{"formula": "double perovskite Sr2NiUO6", "xc": "r2SCAN+U+rVV10", "ρ [g/cm^3]": 7.00, "energy above the convex hull of competing phases [meV/atom]": 9}
{"formula": "ScHf2N3", "sg": "P-3m1", "xc": "r2SCAN+rVV10", "ρ [g/cm^3]": 10.75, "energy above the convex hull of competing phases [meV/atom]": 11, "atomization energy per atom [eV/atom]": 7.45, "density of states at the Fermi level [per eV per atom]": 0.24}
{"formula": "LiMgPdSb", "sg": "F-43m", "xc": "r2SCAN+rVV10", "ρ [g/cm^3]": 6.34, "energy above the convex hull of competing phases [meV/atom]": 83, "atomization energy per atom [eV/atom]": 3.27, "density of states at the Fermi level [per eV per atom]": 0.09}
{"formula": "TiMo", "sg": "Pm-3m", "xc": "DFT-r2SCAN", "ρ [g/cm^3]": 7.62, "atomization energy per atom [eV/atom]": 5.16, "density of states at the Fermi level [per eV per atom]": 1.814}